{"compound": "PbSi3Ge4", "space_group": "P3m1", "method": "SevenNet-0 (machine-learned potential)", "remark": "doubtful: it relaxed to a cell whose proportions differ from the given one's by over 8%", "shear modulus (Hill average) [GPa]": 13.09, "Young's modulus (Hill average) [GPa]": 36.32, "elastic constant C11 [GPa]": 76.92, "elastic constant C12 [GPa]": 37.98, "elastic constant C13 [GPa]": 42.17, "elastic constant C33 [GPa]": 85.20}
{"compound": "Al4PAs2Sb", "space_group": "Cm", "method": "PET-MAD-S 1.6+D3(BJ) (machine-learned potential)", "shear modulus (Hill average) [GPa]": 37.55, "Young's modulus (Hill average) [GPa]": 94.85, "Poisson's ratio (Hill average)": 0.263, "Vickers hardness (empirical estimate) [GPa]": 5.670, "longitudinal speed of sound in a polycrystal [km/s]": 5.671, "transverse speed of sound in a polycrystal [km/s]": 3.217}